Q: What does r2SCAN meta-GGA give for a Zn atom (neighbours O at 1.86, 1.88 and 1.91 Å; nearest metal Zn at 2.74 Å; 2.52 Å from the defect) at an O vacancy (charge +2; the missing O was bonded to 1 In, 1 Ga and 2 Zn; nearest metals Zn at 1.9 Å, Ga at 2.1 Å, Zn at 2.5 Å, In at 3.0 Å and Ga at 3.1 Å) in InGaZnO₄ in the amorphous state (remark: such values missed their lab check; a learned potential made the glass)?
A: The C_Q (e²qQ/h) of ⁶⁷Zn is 55.6 MHz and the electric-field-gradient (EFG) asymmetry η is 0.29.

Task: estimate the LAK on r²SCAN geometries result for a Zn atom (bonded to 4 O; 3.92 Å from the defect) at an O vacancy holding one H (charge -1; as H on metal; the missing O was bonded to 1 In, 1 Ga and 1 Zn; nearest metals In at 1.7 Å, In at 2.0 Å, In at 2.3 Å, Zn at 2.3 Å and Zn at 3.7 Å) in amorphous 5:1:6 indium-gallium-zinc oxide (remark: such values missed their lab check; a learned potential made the glass; the structure isn't a minimum in HSE06; metals trap two of the electrons, and in HSE06 such forms are almost never as stable as charge +1).
Answer: C_Q (e²qQ/h) of ⁶⁷Zn -18.7 MHz

Q: What does r²SCAN with semicore states give for a Zn atom (bonded to 4 O at 1.91 to 2.08 Å) (the highest in coupling of 3 such) in amorphous 2:2:1 indium-gallium-zinc oxide (melt-quench model no. 1, without defects) (remark: such values missed their lab check; a learned potential made the glass)?
A: The C_Q (e²qQ/h) of ⁶⁷Zn is 27.1 MHz.

Q: What does LAK on r²SCAN geometries give for a Zn atom (with a share of the trapped electrons; neighbours O at 2.00, 2.01 and 2.04 Å; nearest metal Ga at 2.36 Å; 4.55 Å from the defect) at interstitial H (charge -1; as a hydroxyl; nearest metals Ga at 2.3 Å, Ga at 2.5 Å, Ga at 2.6 Å, Zn at 3.1 Å and Zn at 3.1 Å) in amorphous GaZnO_x (Ga/Zn = 1/2) (remark: such values missed their lab check; a learned potential made the glass; metals trap two of the electrons, and in HSE06 such forms are almost never as stable as charge +1)?
A: The C_Q (e²qQ/h) of ⁶⁷Zn is -24.7 MHz and the electric-field-gradient (EFG) asymmetry η is 0.51.

Q: What does r2SCAN meta-GGA give for a Zn atom (bonded to 4 O at 1.92 to 2.01 Å) in amorphous 1:3:2 indium-gallium-zinc oxide (melt-quench model no. 4, without defects) (remark: such values missed their lab check; a learned potential made the glass)?
A: The C_Q (e²qQ/h) of ⁶⁷Zn is 14.8 MHz and the electric-field-gradient (EFG) asymmetry η is 0.17.

Q: What does LAK on r²SCAN geometries give for a Zn atom (bonded to 4 O; 3.80 Å from the defect) at interstitial H (charge +1; as a hydroxyl; nearest metals In at 2.4 Å, Zn at 2.5 Å, In at 2.6 Å, Zn at 2.9 Å and In at 3.2 Å) in amorphous InZnO_x (In/Zn = 5/1) (remark: such values missed their lab check; a learned potential made the glass)?
A: The C_Q (e²qQ/h) of ⁶⁷Zn is 21.4 MHz.

Q: What does r2SCAN meta-GGA give for a Zn atom (bonded to 4 O; 2.40 Å from the defect) at interstitial H (charge +1; as a hydroxyl; nearest metals Zn at 2.4 Å, Ga at 2.5 Å, In at 2.6 Å, In at 2.7 Å and In at 2.7 Å) in amorphous 2:1:1 indium-gallium-zinc oxide (remark: such values missed their lab check; a learned potential made the glass)?
A: The C_Q (e²qQ/h) of ⁶⁷Zn is -19.8 MHz and the electric-field-gradient (EFG) asymmetry η is 0.07.

Task: estimate the r2SCAN meta-GGA result for a Zn atom (bonded to 4 O; 3.87 Å from the defect) at interstitial H (charge -1; as a hydroxyl; nearest metals Zn at 2.6 Å, In at 2.7 Å, In at 2.8 Å, Zn at 2.9 Å and Zn at 2.9 Å) in amorphous In-Zn oxide (In:Zn = 1:3) (remark: such values missed their lab check; a learned potential made the glass; it may ionize in a larger cell; metals trap two of the electrons, and in HSE06 such forms are almost never as stable as charge +1).
Answer: C_Q (e²qQ/h) of ⁶⁷Zn -25.4 MHz and electric-field-gradient (EFG) asymmetry η 0.54

Q: What does HSE06 on r²SCAN geometries give for a Zn atom (bonded to 4 O at 1.92 to 2.04 Å) in amorphous GaZnO_x (Ga/Zn = 1/5) (melt-quench model no. 2, without defects) (remark: such values missed their lab check; a learned potential made the glass)?
A: The C_Q (e²qQ/h) of ⁶⁷Zn is 28.2 MHz.

Q: What does LAK on r²SCAN geometries give for a Zn atom (bonded to 4 O; 3.95 Å from the defect) at interstitial H (charge -1; as H on metal; nearest metals Zn at 1.6 Å, Zn at 1.7 Å, Zn at 2.4 Å, Zn at 2.8 Å and Ga at 3.5 Å) in amorphous GaZnO_x (Ga/Zn = 2/1) (remark: such values missed their lab check; a learned potential made the glass; usually not the lowest form at this charge; includes a lasting rearrangement of the glass)?
A: The C_Q (e²qQ/h) of ⁶⁷Zn is 27.2 MHz.

Q: What does LAK on r²SCAN geometries give for a Zn atom (bonded to 5 O; 3.65 Å from the defect) at interstitial H (charge -1; as a hydroxyl; nearest metals Zn at 2.3 Å, Ga at 2.3 Å, Zn at 2.6 Å, Zn at 2.7 Å and In at 2.7 Å) in amorphous In-Ga-Zn oxide (In:Ga:Zn = 4:2:3) (remark: such values missed their lab check; a learned potential made the glass; metals trap two of the electrons, and in HSE06 such forms are almost never as stable as charge +1; the sign means little, as η is near 1)?
A: The C_Q (e²qQ/h) of ⁶⁷Zn is -10.2 MHz.

Q: What does r2SCAN meta-GGA give for a Zn atom (bonded to 4 O; 3.17 Å from the defect) at an O vacancy holding one H (charge -1; as H on metal; the missing O was bonded to 4 Zn; nearest metals Zn at 1.1 Å, Zn at 1.6 Å, Zn at 2.2 Å, Zn at 3.2 Å and Zn at 3.3 Å) in amorphous In-Ga-Zn oxide (In:Ga:Zn = 1:1:4) (remark: such values missed their lab check; a learned potential made the glass; metals trap two of the electrons, and in HSE06 such forms are almost never as stable as charge +1; includes a lasting rearrangement of the glass)?
A: The C_Q (e²qQ/h) of ⁶⁷Zn is 35.5 MHz and the electric-field-gradient (EFG) asymmetry η is 0.48.